In$_{2}$TeSe (Cm); G0W0@r²SCAN (with r²SCAN's spin-orbit coupling added); computed direct bandgap E$_{g}$,dir (G0W0 with SOC): 1.09 eV; computed energy difference between the lowest direct and fundamental quasiparticle gaps (G₀W₀ including spin–orbit coupling): 0.00 eV
Al2RuO6 (P42/mnm); r²SCAN+U; theoretical density: 4.89 g/cc; energy relative to competing phases: 74 meV per atom; electronic density of states at the Fermi level N(E$_{F}$): 0.24 per eV per atom
Sb2Te2S (R-3m); HSE06; computed band gap: 0.45 eV
SbAs (R$\bar{3}$m); r²SCAN+D4; theoretical density: 6.22 g/cc; energy relative to competing phases: 13 meV per atom; electronic density of states at the Fermi level N(E$_{F}$): 0.07 per eV per atom; vs experiment: SbAs (allemontite, R-3m): density = 6 g/cm³
Hf$_{3}$S$_{5}$ (R$\bar{3}$m); r²SCAN+rVV10; magnetic moment: 0.00 Bohr magnetons per atom
SnIr$_{5}$RhScB (Imm2); r2SCAN; theoretical density: 15.87 g/cc; cohesive energy: 6.57 eV per atom; electronic density of states at the Fermi level N(E$_{F}$): 0.36 per eV per atom
Sr$_{2}$Ge$_{2}$Si (I4$_{1}$22); r2SCAN; theoretical density: 4.16 g/cc; energy relative to competing phases: 39 meV per atom; cohesive energy: 3.75 eV per atom; electronic density of states at the Fermi level N(E$_{F}$): 0.56 per eV per atom
Sn$_{2}$MnZnN$_{4}$ (I$\bar{4}$); r²SCAN+rVV10; magnetic moment: 0.00 Bohr magnetons per atom
RhCd$_{3}$O$_{6}$ (R$\bar{3}$); r2SCAN; formation enthalpy: -0.94 eV per atom
Fe2GaVO6 (R3); r²SCAN+U; largest atomic magnetic moment: 3.93 μ_B; saturation magnetization: 0.23 T; energy gain of the FM state over the most stable alternative spin configuration: -162 meV per magnetic atom
Ti4Te5 (I4/mmm); r²SCAN+rVV10 (remark: the magnetic order is undecided); magnetic moment: 0.00 Bohr magnetons per atom
Al$_{2}$Na$_{26}$P$_{6}$Te$_{7}$ (P$\bar{3}$); SCAN; theoretical density: 2.59 g/cc
Ta$_{2}$AuCuSe$_{5}$ (P2$_{1}$/m); r²SCAN+rVV10; formation enthalpy: -0.60 eV per atom
Be$_{2}$Zn$_{3}$O$_{5}$ (P2$_{1}$/c); r2SCAN; atomic volume: 9.8 Å³/atom
Mn$_{6}$Cr$_{2}$Ti$_{3}$Zr (P3m1), (0001) surface plane; r2SCAN; surface energy: 2.37 J/m²
RuSrO$_{5}$ (P$\bar{1}$); r2SCAN; magnetic moment: 0.00 Bohr magnetons per atom